Computed values

c-BAs, ruthenium-on-boron substitution (Ru_B), charge +1, no free-carrier scattering, 1e20 defects/cm³ | PBEsol (partly with r²SCAN force constants) + T-matrix and Boltzmann transport (remark: the same calculation in r2SCAN missed its lab check on dopants that give free carriers; from a small supercell, whose images affect the defect strongly) | phonon thermal conductivity at 200 K 192 W/(m K) | phonon thermal conductivity at 400 K 129 W/(m K) | phonon thermal conductivity at 600 K 102 W/(m K)
OH-terminated amorphous Al₂O₃ (7.2 OH nm⁻²), reaction O-[C4H12NSi]* + Mo(NtBu)2(NMe2)2 → O-Mo(NtBu)2(NMe2)* + [C4H12NSi]NMe2 (Mo(NtBu)2(NMe2)2 = bis(tert-butylimido)bis(dimethylamido)molybdenum) at a full inhibitor layer of bis(dimethylamino)dimethylsilane (bound by SiMe2(NMe2)2 + H* → SiC4H12N* + C2H7N; 1.8 per nm²), 1.11 nm² cell, gas at 10 Pa | transition-state theory on r²SCAN+rVV10 (remark: not checked against measurements; a higher saddle may lie on the way; an unconfirmed saddle; crowded by its periodic images; one patch of a glass that a learned potential made; the separated products may be too high; the slab has a lower form; with estimated vibrations) | log10 of the net turnover frequency in s⁻¹ at 150 °C, neglecting competing reactions -39.7 | log10 of the net turnover frequency in s⁻¹ at 250 °C, neglecting competing reactions -33.4 | log10 of the net turnover frequency in s⁻¹ at 350 °C, neglecting competing reactions -29.0